SrAl2H2 [P-3m1] by DFT-LDA → DOS within ~0.2 eV of E$_F$ 0.057 states/eV per atom
La3Y2LuO9 [P3m1] by r²SCAN+D3(BJ)-ATM (remark: doubtful: it includes the strain energy of another functional's geometry) → heat of formation -3.51 eV/atom
Sr3Al2Sn4 [C2/m] by MACE-MPA-0 (machine-learned potential) → G$_{Hill}$ 17.85 GPa, VRH Young's modulus 46.08 GPa, polycrystalline Poisson's ratio ν (Hill average) 0.291, longitudinal sound velocity v$_l$ (polycrystalline) 3.516 km/s, polycrystalline transverse sound velocity 1.910 km/s, elastic-constant Debye temperature T$_D$ 204.5 K
magnesium carbide MgC$_2$ [P4$_2$/mnm], (110) face, 8.3 Å thick layer by r2SCAN meta-GGA → surface formation energy 0.80 J/m^2
wolframite-type MgMoO$_4$ by DFT (PBEsol) → heat of formation -2.34 eV/atom [experiment: MgMoO4 (C2/m): formation enthalpy -329.9 kcal/mol (298 K)]
FePSe [P2$_1$/c] by MACE-MPA-0 (machine-learned potential) → volume per atom 14.4 A^3/atom
gamma-Ba$_4$Ta$_2$O$_9$ [P6$_3$/m] by r²SCAN+D3(BJ) → computed widest DOS gap near the Fermi level E$_F$ 4.612 eV, computed electronic gap between occupied and empty levels 4.612 eV
magnesium zinc sulfide MgZn$_2$S$_3$ [P31m], Br$_{\mathrm{S}}$ center (next to 4 Zn), 1/18 substitution by DFT-LDA (remark: doubtful: it includes the strain energy of another functional's geometry) → ΔE$_{sub}$ 1.89 eV
MnIr2Ni6 [P-1] by DFT (PBEsol) (remark: not the ground state) → softest optical mode frequency at q = 0 (negative if unstable) 121.3 cm-1
zinc indium sulfide ZnIn$_2$S$_4$ [R3m], 2D sheet, 2L by r²SCAN+D3(BJ) → cleaving energy 0.68 J/m^2
HfRh6Ge3P [P-6m2], neutral H interstitial, 33-atom cell, from the pure elements by DFT (PBEsol) → formation enthalpy 0.40 eV
intermetallic V$_5$Cr$_4$(110) slab [I4/mmm], 18.4 Å thick layer by DFT (PBEsol) → DOS within ~0.2 eV of E$_F$ 1.008 states/eV per atom
bismuth rhodium bromide BiRhBr$_6$ [C2], 2D sheet, 1-layer slab by r²SCAN+D3(BJ) → ionisation energy 6.67 eV
CsHO(110) slab [Pnma], 9.2 Å thick layer by HSE06 hybrid DFT → computed minimum vertical band gap 4.104 eV
ordered AlP$_{0.8}$Sb$_{0.2}$(010) slab [Cm], 5.9 Å thick layer by EV93 → ionisation energy 5.19 eV
Ti5ZnAl2 [C2/m], Sn substituting for Al, 1 in 8 by r²SCAN+rVV10+SOC → DOS within ~0.4 eV of E$_F$ 0.945 states/eV per atom
hafnium tantalum germanide HfTaGe [I4/mmm] by r2SCAN meta-GGA → a 3.854 Å, c-axis length 14.72 Å
intermetallic VWRh$_4$ [P2/m] by HSE06 hybrid DFT (remark: doubtful: it includes the strain energy of another functional's geometry) → E$_{mix}$ (ref. WRh$_2$ and VRh$_2$, both I4/mmm) -3.907 meV/atom
strontium silicide Sr$_5$Si$_4$ [C2/m] by DFT (PBEsol) → volume per atom 28.4 A^3/atom
intermetallic CaMg$_2$Pt [Pnma], Ca$_{\mathrm{Pt}}^{0}$ center, 32-atom supercell, elemental reference states by HSE06 hybrid DFT (remark: doubtful: it includes the strain energy of another functional's geometry) → formation enthalpy 4.65 eV
lithium chromium chloride Li$_2$CrCl$_4$ [C2/c], Cr$_{\mathrm{i}}^{0}$ center, cell size N$_{atoms}$ = 28 by DD-RSH-CAM (remark: not the ground state; doubtful: the k-mesh, or the interpolation on it, may be too coarse) → computed widest DOS gap near the Fermi level E$_F$ 1.437 eV, computed electronic gap between occupied and empty levels 1.437 eV
yttrium platinum arsenide YPt$_5$As [P4/mmm] by DFT (PBEsol) → DOS within ~0.4 eV of E$_F$ 0.256 states/eV per atom
ordered Y$_3$Ag$_2$Al$_{0.5}$Ga$_{0.5}$ [C2/m] by HSE06 hybrid DFT → heat of formation -0.44 eV/atom
titanium hafnium tantalum selenide TiHf$_2$TaSe$_8$ [P2/m], Cl$_{\mathrm{Se}}$ center (site 2 of 4), 1/16 substitution by optB88-vdW (remark: doubtful: it includes the strain energy of another functional's geometry) → ΔE$_{sub}$ -0.71 eV